First-principles data

Compound; System; Method; Remark; Result
boron nitride; N primary knock-on atom (PKA), hexagonal BN structure, atom with 3 B neighbours, 192 atoms at 0 K, lattice from r2SCAN+rVV10, recoil direction [0.76 -1 0.24 -0.22] (24° from a bond), passing 0.6 Å from the B atom 1.3 Å along the path; r²SCAN molecular dynamics; -; greatest kinetic energy of any other atom (after a recoil of 35.7 eV) 11.9 eV
wet-etch step in which HF in water breaks the Si-O bond of the SiO₂ cluster model Si(OSiH₃)₂(OH)-OSiH₃; plus 3 explicit H2O, etchant conc. 1 M, proceeding associatively; PBE0-D3(BJ)/SMD//B3LYP-D4; this method missed its lab check; Gibbs energy of the reactant complex relative to the separated reactants (25 °C) 18.4 kJ/mol